Computed values

double perovskite Ba2MgWO6 in Fm-3m, No. 225 by HSE06 -> E_form -2.83 eV per atom
Cr2Ir2C in R-3m, No. 166 by PBEsol -> E_form -0.21 eV per atom
InAlB2N4 in I-42m, No. 121 by WC (remark: doubtful: it includes the strain energy of another functional's geometry) -> E_form -0.52 eV per atom
Cs4BiAsO5 in Cm, No. 8 by r2SCAN -> E_form -1.60 eV per atom
BaCa3O4 in Pm-3m, No. 221 by rSCAN -> E_form -2.88 eV per atom
HfTi2Pt in Ama2, No. 40 by OFR2 (remark: doubtful: it includes the strain energy of another functional's geometry) -> E_form -0.61 eV per atom
Sr2AgAuBi2 in P-4m2, No. 115 by HSE06 -> E_form -0.70 eV per atom
BeCd3Se2Te2 in Pmm2, No. 25 by PBEsol -> E_form -0.43 eV per atom
Zn2In3MnS8 in R-3m, No. 166 by PBEsol -> E_form -0.63 eV per atom
Mg8Te3Se5 in Cm, No. 8 by HSE06 (remark: doubtful: it includes the strain energy of another functional's geometry) -> E_form -1.18 eV per atom
Ga6BAs7 in R3m by MS1 (remark: doubtful: it includes the strain energy of another functional's geometry) -> E_form -0.23 eV per atom
CoNiAl in P3m1, No. 156 by HSE06 (remark: doubtful: the cell isn't fully relaxed) -> E_form -0.12 eV per atom